1. 4H-SiC (P63mc), P on C's site next to Ti on Si's site, 4H polytype, charge 0, spin 1/2, on the quasi-cubic site of C and the quasi-cubic site of Si, about Cs symmetry, nucleus: C with 3 Si at 1.83 to 1.86 Å and 1 Ti at 1.97 Å, 1.97 Å from the atom with the most spin: DD-PBE0 on HSE06 geometries (remark: not fully relaxed) isotropic ¹³C hyperfine coupling a -8.36 MHz, axial ¹³C hyperfine coupling b (A∥ = a + 2b) 0.73 MHz, net spin on the atom (in its Voronoi cell) -0.007 electrons